Calculated properties

r2SCAN + Kubo-Greenwood on PBEsol geometries predicts that randomly placed Nb atoms on Al sites in NiAl (Pm-3m) (6.1 per 100 lattice sites, or 12% of the Al sites, begun with parallel moments, atoms at rest, averaged over directions, two spin channels in parallel) (remark: spin mixing could raise it; some moments ended antiparallel, which may not be the lowest order; this functional tends to overestimate metals' moments) has a ρ_res of 71.5 μΩ cm and a specific residual resistivity of the defects ρ0/c of 12 μΩ cm per % of sites.
LDA + Kubo-Greenwood on PBEsol geometries predicts that Ni randomly substituted for W in wolfram (Im-3m, no. 229) (N_defects/N_sites = 3.0/100, static ions, directional average) has a ρ_res of 20.5 μΩ cm and a specific residual resistivity of the defects ρ0/c of 6.8 μΩ cm per % of sites.
LDA + Kubo-Greenwood on PBEsol geometries predicts that Mg randomly substituted for Mo in molybdenum (Im-3m, no. 229) (N_defects/N_sites = 6.0/100, static ions, directional average) has a ρ_res of 32.0 μΩ cm and a specific residual resistivity of the defects ρ0/c of 5.3 μΩ cm per % of sites.
LDA + Kubo-Greenwood on PBEsol geometries predicts that Ni36Al54C10 in amorphous form (melt-quenched, static structure) (remark: the same calculation in r2SCAN missed its lab check on glasses; some light atoms bonded to each other; not fully relaxed; a learned potential made the glass) has a residual dc resistivity of 145 μΩ cm.
PBEsol + Kubo-Greenwood gives Ni45Al30O25 in amorphous form (melt-quenched, parallel starting moments, static atoms, Mott two-current combination) (remark: this method missed its lab check on glasses; spin mixing could raise it; its elements have begun to separate, so it may depend on the cell's size; a learned potential made the glass) a residual dc resistivity of 227 μΩ cm.
r2SCAN + Kubo-Greenwood on PBEsol geometries gives amorphous Ru48Al12O40 (melt-quenched, atoms at rest) (remark: this method missed its lab check on glasses; the true value may be far higher, owing to localization; its elements have begun to separate, so it may depend on the cell's size; a learned potential made the glass) a residual dc resistivity of 312 μΩ cm.
LDA + Kubo-Greenwood on PBEsol geometries gives Ag randomly substituted for Ru in elemental ruthenium (P6_3/mmc, no. 194) (N_defects/N_sites = 3.1/100, static ions, directional average) a ρ_res of 12.0 μΩ cm and a specific residual resistivity of the defects ρ0/c of 3.8 μΩ cm per % of sites.
PBEsol + Kubo-Greenwood predicts that Si lattice sites left vacant at random in vanadium disilicide (P6_222, no. 180) (defects on 5.8 out of 100 sites in the crystal or 9% of silicon positions, ferromagnetic start, no atomic motion, orientational average, majority and minority spins conducting in parallel) (remark: spin mixing could raise it; the host has few or slow carriers, so it may be off severalfold) has a ρ_res of 164 μΩ cm and a specific residual resistivity of the defects ρ0/c of 28 μΩ cm per % of sites.